Computed values

## Nb self-diffusion along the Σ3 (111)[1-10] symmetric tilt grain boundary in bcc Nb
DFT (r2SCAN) results
remark: this method missed its lab check; the interface's composition is only metastable; a lower structure of the clean boundary exists
activation energy for Nb vacancy migration along [1-10]: 0.25 eV
activation energy for Nb vacancy migration along [11-2]: 0.25 eV
activation energy for Nb self-interstitial migration along [1-10]: 1.12 eV
activation energy for Nb self-interstitial migration along [11-2]: 1.14 eV